First-principles data

Formula & Symmetry & Functional & Result \\
\hline
Cr$_{5}$Mn & Cmmm & r²SCAN & Mn magnetic moment 3.47 μB \\
Cs$_{4}$ReO$_{5}$ & I4 & r²SCAN+rVV10 & Re magnetic moment 0.33 μB \\
RbCoPaS3 & Cmcm & r²SCAN & Co magnetic moment 1.73 μB; Pa magnetic moment -0.58 μB \\
Ti$_{2}$FeCo$_{3}$ & P-3m1 & r²SCAN & Ti magnetic moment -0.26 μB; Fe magnetic moment 3.21 μB \\
La10Bi3Sb3 & P-62m & r²SCAN+rVV10 & Bi magnetic moment -0.03 μB \\
USnS$_{3}$ & Pnma & r²SCAN+rVV10 & U magnetic moment 1.90 μB \\
Rb$_{4}$Pu$_{3}$SbTe$_{8}$ & R-3m & r²SCAN+rVV10 & Pu magnetic moment 4.99 μB \\
CoFeCrO$_{4}$ & Imma & r²SCAN+U & Co magnetic moment 2.54 μB; Fe magnetic moment -3.73 μB; Cr magnetic moment 2.38 μB \\
NiPd$_{4}$Pt$_{3}$ & I4/mmm & r²SCAN & Ni magnetic moment 1.24 μB \\
Rb$_{2}$CrSe$_{3}$ & Cmcm & r²SCAN+rVV10 & Cr magnetic moment 2.34 μB \\
Ni2Pt & Pnma & r²SCAN & Pt magnetic moment 0.37 μB \\
Sr$_{10}$FeRu$_{4}$O$_{20}$ & I4/m & r²SCAN+U & Fe magnetic moment 3.91 μB; Ru magnetic moment 1.23 μB \\
RbCoFe$_{2}$Br$_{8}$ & P1 & r²SCAN+U+rVV10 & Co magnetic moment -2.62 μB \\
LiVF$_{3}$ & R3c & r²SCAN+U & V magnetic moment 2.28 μB \\
Y$_{5}$Ge$_{2}$Bi & I4/mcm & r²SCAN & Ge magnetic moment -0.04 μB; Bi magnetic moment -0.05 μB \\
Np$_{3}$Te$_{4}$ & I-43d & r²SCAN+rVV10 & Np magnetic moment 4.01 μB; Te magnetic moment -0.07 μB \\
ZrRh2Au & P4/mmm & r²SCAN & Zr magnetic moment -0.04 μB; Rh magnetic moment 0.20 μB; Au magnetic moment 0.05 μB \\
Ni5IrPt6 & Immm & r²SCAN & Ir magnetic moment 0.65 μB \\
Ba$_{4}$ScPu$_{3}$O$_{12}$ & Im-3m & r²SCAN & Pu magnetic moment 3.29 μB \\
KLi2CeCl6 & R3 & r²SCAN+U & Ce magnetic moment 0.99 μB \\
FeNb4Te4 & Pbam & r²SCAN+rVV10 & Fe magnetic moment 1.80 μB \\
FePd$_{6}$Ag & P4/mmm & r²SCAN & Fe magnetic moment 3.56 μB \\
Eu$_{2}$RhSbO$_{7}$ & Imma & r²SCAN & Rh magnetic moment -0.22 μB \\
FeCo2Ni & Cmme & r²SCAN & Fe magnetic moment 2.97 μB; Ni magnetic moment 0.77 μB \\